Formula; Symmetry; Case; Theory; Result
NaLi₇Se₄; P-43m, cubic; -; PET-OMAD-S (machine-learned potential); volume per atom 18.7 Å3/atom
CaLa₃; Pm-3m, cubic; -; PBEsol; incompressibility 26 GPa
AlBP₂; P3m1, trigonal; -; PBEsol; "elastic stiffness c33 303.3 GPa; elastic stiffness c44 54.85 GPa; VRH Poisson's ratio 0.228; Vickers hardness HV from an empirical formula 10.88 GPa; polycrystalline longitudinal sound velocity 8.820 km/s; aggregate shear-wave velocity VS 5.235 km/s"
AgLi; I4₁/amd, tetragonal; on the lattice of AgAl; optB88-vdW; calculated bandgap 0.00 eV